Computed values

r²SCAN+U+rVV10 gives Mo2O5 [Pmmn] a mean phonon frequency (Mo) of 270 cm-1 and a mean phonon frequency (O) of 450 cm-1. r²SCAN gives gamma-TeO2 (remark: signs depend on the cell's orientation) an ions' part of the Pockels coefficient (r41) of 1.43 pm/V, an ions' part of the Pockels coefficient (r52) of 0.85 pm/V and an ions' part of the Pockels coefficient (r63) of 0.66 pm/V. r²SCAN predicts that Bi2CuScS5 [Cmc21] has an elastic constant (C11) of 113 GPa, an elastic constant (C12) of 10.8 GPa, an elastic constant (C13) of 22.2 GPa, an elastic constant (C22) of 24.1 GPa, an elastic constant (C23) of 13.0 GPa and an elastic constant (C33) of 55.6 GPa. r²SCAN+U predicts that BaMn(PO4)2 [P-3] has a rms displacement at 298 K (Ba, c) of 0.097 Å, a rms displacement at 298 K (Ba, perpendicular to c) of 0.090 Å, a rms displacement at 298 K (Mn, c) of 0.069 Å, a rms displacement at 298 K (Mn, perpendicular to c) of 0.057 Å, a rms displacement at 298 K (P, c) of 0.072 Å and a rms displacement at 298 K (P, perpendicular to c) of 0.061 Å. HSE06 + spin-orbit coupling gives electrons in Na2PtS2 [Cmc21] a Seebeck coefficient at 600 K (doping 1e+18 per cm³) of -669 μV/K, a Seebeck coefficient at 600 K (doping 1e+19 per cm³) of -471 μV/K, a Seebeck coefficient at 600 K (doping 1e+20 per cm³) of -276 μV/K and a Seebeck coefficient at 600 K (doping 1e+21 per cm³) of -112 μV/K. r²SCAN+U+rVV10 and HSE06 gives MnSO4·5H2O [P-1] an electronic permittivity of 2.30, an ionic permittivity of 3.88, a refractive index of 1.52, a birefringence of 0.020, a reflectance below the gap of 0.042 and an electronic polarisability of 13.1 Å³ per formula unit. In the lab, it shows a refractive index of 1.495 (at 589 nm). r²SCAN gives AgCuGa2O4 [P-6m2] a percent change of axes for 1 percent of volume (a) of 0.41 and a percent change of axes for 1 percent of volume (c) of 0.18. r²SCAN predicts that AgGaSeS [I212121] (remark: signs depend on the cell's orientation) has an ions' part of the Pockels coefficient (r41) of 1.49 pm/V, an ions' part of the Pockels coefficient (r63) of 1.11 pm/V and an ions' part of the Pockels coefficient (r52) of 0.44 pm/V.